{"formula": "fluorinated anatase TiO2(001), with 4.7 terminal F per nm²", "case": "recoil ejection of F from the surface, kick along the outward normal to the F atom, which has 1 F-Ti bond to the surface and is outermost, 1.28 nm² cell at 0 K", "xc": "r²SCAN", "F–Ti bond length to the surface before the recoil [Å]": 1.76, "Bader charge on the kicked F atom before the kick [e]": -0.57, "average net atomic charge (Bader) per Ti atom bonded to it before the recoil is applied [e]": 2.27}